| compound | space group | method | longitudinal speed of sound in a polycrystal [km/s] | transverse speed of sound in a polycrystal [km/s] | elastic Debye temperature [K] | experiment |
|---|---|---|---|---|---|---|
| ordered In0.75Al0.125Ga0.125N | Cm | SevenNet-l3i5 (machine-learned potential) | 5.875 | 3.070 | 417.2 | - |
| ordered In0.5Al0.25Ga0.25Sb | I-42m | PET-MAD-S 1.6+D3(BJ) (machine-learned potential) | 3.802 | 2.073 | 218.0 | - |
| zinc-blende boron phosphide | F-43m | SevenNet-0 (machine-learned potential) | 9.644 | 4.822 | 710.7 | Debye temperature = 980 K (sphalerite, approximate) |
| Al4BSb2As3 | Imm2 | SevenNet-0 (machine-learned potential) | 5.115 | 2.616 | 305.3 | - |
| normal spinel Zn2SnO4 | Fd-3m | DFT-PBE | 5.849 | 2.750 | 402.7 | - |
| ordered NbMoSe1.5S1.5 | Pm | GFN1-xTB (tight binding) | 4.259 | 2.471 | 310.9 | - |
| Sn2GeSi9 | Cm | PET-OMat-S (machine-learned potential) | 6.269 | 3.693 | 428.9 | - |
| Ga5PN3As | Cm | PET-MAD-S 1.6 (machine-learned potential) | 6.179 | 3.501 | 472.3 | - |